Calculated properties

Compound  System  Functional  top of the slab's occupied states referenced to vacuum after the step once any gaseous product has left [eV]  Lowest unoccupied orbital energy of the slab on the vacuum scale after the step, once any gaseous product has left [eV]  Change in outward dipole moment per cell from the pre-reaction to the post-reaction surface (any gaseous product removed) [e Å]
α-cristobalite SiO2(101) at a hydroxyl coverage of 4.9 nm⁻² (one OH per silanol Si)  reaction O-Ge(OMe)3* + Te(SiMe3)2 → O-Ge(OMe)2(Te(SiMe3))* + SiMe3(OMe) (ligand swap with a co-reactant; following O-H* + Ge(OMe)4 → O-Ge(OMe)3* + MeOH; the grafted Ge is bonded to one O of the surface), calculated in a cell of 1.63 square nanometers  r²SCAN+rVV10  -5.85  -1.94  0.20